{"formula": "SiO2 on Si0.5Ge0.5(001) strained to the silicon lattice", "case": "Si dangling bond (backed by two Si and one Ge, a centre of the Pb family) near the interface, 0.9 Å into the Si0.5Ge0.5 from interface 1, total charge 0, reaction: Si• + NH3 → Si-NH2 + H", "xc": "HISS", "remark": "one path at one site in one model; the bonds that change differ from those named; the released atom ends up bonded, not free; may include a change elsewhere in the stack; the products have a lower arrangement; not checked against measurements", "energy of the final state with respect to the neutral dangling bond plus free NH3 [eV]": 0.09}